{"formula": "CrWN2", "sg": "P-6m2", "case": "-0.5% biaxial strain in the (0001) plane", "xc": "PET-OMat-S (machine-learned potential)", "elastic strain energy [meV/atom]": 0.872, "avg. in-plane stress (+ = tension) [GPa]": -2.930}
{"formula": "SrTiO3", "sg": "P63/mmc", "case": "+2.4% biaxial strain in the (0001) plane", "xc": "rigid-ion Morse (force field)", "elastic strain energy [meV/atom]": 13.49, "avg. in-plane stress (+ = tension) [GPa]": 6.858}
{"formula": "ordered Ga₀.₇₅Al₀.₂₅As₀.₅Sb₀.₅", "sg": "R3m", "case": "+2.25% biaxial strain parallel to (0001)", "xc": "DFT-PBE", "elastic strain energy [meV/atom]": 9.042, "avg. in-plane stress (+ = tension) [GPa]": 2.363}
{"formula": "ordered CdS₀.₅Te₀.₅", "sg": "R3m", "case": "+1% uniaxial deformation along [1-100]", "xc": "DFT-PBEsol", "elastic strain energy [meV/atom]": 0.294, "σ (uniaxial, tension positive) [GPa]": 0.420}
{"formula": "pseudobrookite-type Ti₂MgO₅", "case": "+2.25% [010]/[001] shear strain", "xc": "GFN1-xTB (tight binding)", "elastic strain energy [meV/atom]": 0.982, "τ_shear [GPa]": 1.408}
{"formula": "RuBiO₃", "sg": "R3c", "case": "+2.25% [0001]/[1-100] shear strain", "xc": "SevenNet-l3i5 (machine-learned potential)", "elastic strain energy [meV/atom]": 1.118, "τ_shear [GPa]": 1.243}
{"formula": "ordered Si₀.₁₂₅Ge₀.₈₇₅", "sg": "P-43m", "case": "+2% biaxial strain parallel to (110)", "xc": "DFT-PBEsol", "elastic strain energy [meV/atom]": 8.700, "avg. in-plane stress (+ = tension) [GPa]": 2.954}
{"formula": "InScYN₃", "sg": "P3m1", "case": "-1% uniaxial deformation along [0001]", "xc": "DFT-PBEsol", "elastic strain energy [meV/atom]": 1.257, "σ (uniaxial, tension positive) [GPa]": -3.005}
{"formula": "MgSr₂BaGe₂O₈", "sg": "P-3m1", "case": "(0001) in-plane biaxial strain of -4.5%, no out-of-plane cell relaxation", "xc": "SevenNet-l3i5 (machine-learned potential)", "elastic strain energy [meV/atom]": 41.14, "avg. in-plane stress (+ = tension) [GPa]": -11.18}
{"formula": "stannite-type SnZnCu₂Se₄", "case": "+3% biaxial strain parallel to (001)", "xc": "MACE-MPA-0 (machine-learned potential)", "elastic strain energy [meV/atom]": 7.616, "avg. in-plane stress (+ = tension) [GPa]": 1.665}
{"formula": "WZ AlAs", "case": "(0001) in-plane biaxial strain of +3%, no out-of-plane cell relaxation", "xc": "GFN1-xTB (tight binding)", "elastic strain energy [meV/atom]": 17.84, "avg. in-plane stress (+ = tension) [GPa]": 4.059}
{"formula": "wurtzite MgO", "case": "-1.5% biaxial strain parallel to (11-20)", "xc": "DFT-PBEsol", "elastic strain energy [meV/atom]": 2.332, "avg. in-plane stress (+ = tension) [GPa]": -1.856}
{"formula": "TiSiC₂", "sg": "P3m1", "case": "+1.6% biaxial strain parallel to (11-20)", "xc": "DFT-PBEsol", "elastic strain energy [meV/atom]": 5.106, "avg. in-plane stress (+ = tension) [GPa]": 4.910}
{"formula": "HfTi6N7", "sg": "C2/m", "case": "-0.8% uniaxial strain along [001]", "xc": "SevenNet-0 (machine-learned potential)", "elastic strain energy [meV/atom]": 0.447, "σ (uniaxial, tension positive) [GPa]": -1.785}
{"formula": "ordered Hg₀.₅Zn₀.₅Te", "sg": "P3m1", "case": "+1% uniaxial deformation along [0001]", "xc": "DFT-PBEsol", "elastic strain energy [meV/atom]": 0.609, "σ (uniaxial, tension positive) [GPa]": 0.694}
{"formula": "PdCo", "sg": "P4/mmm", "case": "-1% biaxial strain parallel to (001)", "xc": "MEAM (force field)", "elastic strain energy [meV/atom]": 4.680, "avg. in-plane stress (+ = tension) [GPa]": -5.794}
{"formula": "ordered In₀.₅Ga₀.₃₇₅Al₀.₁₂₅N", "sg": "P3m1", "case": "-0.5% biaxial strain parallel to (11-20)", "xc": "MACE-MPA-0 (machine-learned potential)", "elastic strain energy [meV/atom]": 0.525, "avg. in-plane stress (+ = tension) [GPa]": -1.229}
{"formula": "Ca₃CTe", "sg": "Pm-3m", "case": "-0.75% uniaxial deformation along [001]", "xc": "DFT-PBEsol", "elastic strain energy [meV/atom]": 0.346, "σ (uniaxial, tension positive) [GPa]": -0.658}
{"formula": "SnSSe", "case": "atomically thin sheet, in-plane ε_xx = ε_yy = +3%", "xc": "DFT (LDA)", "elastic strain energy [meV/atom]": 18.55, "avg. in-plane σ_2D (tension > 0) [N/m]": 2.297}
{"formula": "SnGe4Se5", "sg": "Cm", "case": "-3% biaxial strain in the (001) plane", "xc": "MACE-MPA-0 (machine-learned potential)", "elastic strain energy [meV/atom]": 7.179, "avg. in-plane stress (+ = tension) [GPa]": -1.452}
{"formula": "AgAsO₃", "sg": "C2/c", "case": "+1.8% [100]/[010] shear strain", "xc": "DFT-PBE", "elastic strain energy [meV/atom]": 0.097, "τ_shear [GPa]": 0.131}
{"formula": "moissanite-6H (SiC)", "case": "-1.2% biaxial strain parallel to (11-20)", "xc": "Tersoff (force field)", "elastic strain energy [meV/atom]": 5.174, "avg. in-plane stress (+ = tension) [GPa]": -6.784}
{"formula": "InTe", "case": "atomically thin sheet, in-plane ε_xx = ε_yy = +0.5%", "xc": "MACE-MPA-0 (machine-learned potential)", "elastic strain energy [meV/atom]": 0.347, "avg. in-plane σ_2D (tension > 0) [N/m]": 0.258}
{"formula": "AlBN₂", "sg": "Cm", "case": "+1.5% uniaxial deformation along [010]", "xc": "DFT-PBEsol", "elastic strain energy [meV/atom]": 3.975, "σ (uniaxial, tension positive) [GPa]": 9.892}